Within HSE06 ΔSCF on r2SCAN+rVV10 geometries, a surface Zn atom (bonded to 4 O; 1.2 Å below the adsorbate-free surface's top heavy atom; one of 2 alike) beside intact adsorbed ClF3 on hydroxyl-terminated wurtzite ZnO(0001) with bridging OH at a surface density of 5.6 nm⁻² (adsorbed at a surface density of 0.92 × 10¹⁴ per cm²) (remark: its lab check passed, but had no case like this; the slab has an unscreened polarization field; partly dissociated, with a bond stretched by over 18%; the slab's own field lowers the top's lines by roughly 0.2 eV against the substrate's; at best metastable, as a reacted form is lower; a bond of the surface opens) is found to have a Zn 2p3/2 binding energy shift relative to the substrate peak of 0.71 eV.